DFT results

According to MEAM (force field), the (100) facet of MnFe₅ [C2/m, #12] (6.8 Å film) has a surface energy of 2.18 J/m².
According to PBE, the (100) surface of Y2ScInN4 [I-4m2] (9.6 Å film) has a surface energy of 0.86 J/m².
According to PET-OMAD-S (machine-learned potential), the (112̄0) facet of δ1-molybdenum mononitride (7.1 Å film) has a surface energy of 2.08 J/m².
At the PBE level, the (110) facet of EuSrO₂ [P4/mmm, #123] (7.7 Å film) shows a surface energy of 0.51 J/m².
At the PBE+D3(BJ) level, the (112̄0) facet of SrCu₂Ga [R3̄m, #166] (6.4 Å film) (remark: doubtful: it includes the strain energy of another functional's geometry) shows a surface energy of 1.21 J/m².
At the PET-MAD-S 1.6 (machine-learned potential) level, the (112̄0) facet of AlCu [P6̄m2, #187] (9.8 Å film) shows a surface energy of 1.34 J/m².
According to PBEsol, the (001) surface of scheelite-type NaO4I [I41/a] (11.7 Å film) has a surface energy of 0.20 J/m².
According to PBEsol, the (112̄0) facet of SrCdZnAs₂ [P3m1, #156] (4.3 Å film) has a surface energy of 0.61 J/m².
At the PBEsol level, the (010) facet of copper diselenide [Pnnm, #58] (12.5 Å film) (remark: doubtful: it includes the strain energy of another functional's geometry) shows a surface energy of 0.35 J/m².
At the RPBE level, the (100) facet of YSc₂InN₄ [I4/mmm, #139] (7.0 Å film) (remark: doubtful: it includes the strain energy of another functional's geometry) shows a surface energy of 0.78 J/m².
According to r²SCAN, the (101̄0) facet of wurtzite indium mononitride [P6₃mc, #186] (9.2 Å film) has a surface energy of 1.42 J/m².
According to MACE-MPA-0 (machine-learned potential), the (010) facet of AlGaAs₂ [Cm, #8] (4.0 Å film) has a surface energy of 0.56 J/m².